r2SCAN meta-GGA predicts that EuNbF6 [R-3m] has a 5d orbital population per Eu atom (occupied states) of 0.6, a Eu 5d-band center vs. VBM (occupied states) of -7.49 eV, a 4f orbital population per Eu atom (occupied states) of 6.8, a Eu 4f-band center vs. VBM (occupied states) of -0.14 eV, a 4d orbital population per Nb atom (occupied states) of 2.6 and a Nb 4d-band center vs. VBM (occupied states) of -5.62 eV. r2SCAN meta-GGA gives NaLuPd6O8 [Pm-3] a 2p orbital population per O atom (occupied states) of 4.9 and a mean energy of the filled oxygen 2p states measured from the Fermi level of -5.04 eV. r2SCAN meta-GGA predicts that ErCo3P2 [Pmmn] has a 5d orbital population per Er atom (occupied states) of 2.4, a 3d orbital population per Co atom (occupied states) of 7.9, a mean energy of the filled cobalt 3d states measured from the Fermi level of -2.19 eV, a 3p orbital population per P atom (occupied states) of 3.7 and a mean energy of the filled phosphorus 3p states measured from the Fermi level of -5.20 eV. r2SCAN meta-GGA predicts that Ag2Au5 [C2/c] has a 4d orbital population per Ag atom (occupied states) of 9.9, a mean energy of the filled silver 4d states measured from the Fermi level of -4.58 eV, a 5d orbital population per Au atom (occupied states) of 9.8 and a mean energy of the filled gold 5d states measured from the Fermi level of -4.25 eV. r2SCAN meta-GGA predicts that ZnGa7Al4 [P-1] has a 3d orbital population per Zn atom (occupied states) of 9.9, a mean energy of the filled zinc 3d states measured from the Fermi level of -7.88 eV, a 4s orbital population per Ga atom (occupied states) of 1.2, a mean energy of the filled gallium 4s states measured from the Fermi level of -5.54 eV, a 4p orbital population per Ga atom (occupied states) of 2.0 and a mean energy of the filled gallium 4p states measured from the Fermi level of -4.56 eV. r2SCAN meta-GGA predicts that Y3AgGa2 [P-3m1] has a 4d orbital population per Y atom (occupied states) of 2.1, a mean energy of the filled yttrium 4d states measured from the Fermi level of -2.09 eV, a 4d orbital population per Ag atom (occupied states) of 9.7, a mean energy of the filled silver 4d states measured from the Fermi level of -5.21 eV, a 4s orbital population per Ga atom (occupied states) of 1.2 and a mean energy of the filled gallium 4s states measured from the Fermi level of -6.33 eV. r2SCAN+rVV10 predicts that LuOAt [P4/nmm] has a 5d orbital population per Lu atom (occupied states) of 1.3, a Lu 5d-band center vs. VBM (occupied states) of -3.81 eV, a 4f orbital population per Lu atom (occupied states) of 14, a Lu 4f-band center vs. VBM (occupied states) of -3.97 eV, a 2p orbital population per O atom (occupied states) of 4.9 and an O 2p-band center vs. VBM (occupied states) of -4.01 eV. r2SCAN+U predicts that K2Mn3(AsO4)3 [C2/c] has a 3p orbital population per K atom (occupied states) of 6.0, a mean energy of the filled potassium 3p states measured from the Fermi level of -12.32 eV, a 3d orbital population per Mn atom (occupied states) of 5.1, a mean energy of the filled manganese 3d states measured from the Fermi level of -3.09 eV, a 4s orbital population per As atom (occupied states) of 0.5 and a mean energy of the filled arsenic 4s states measured from the Fermi level of -9.80 eV.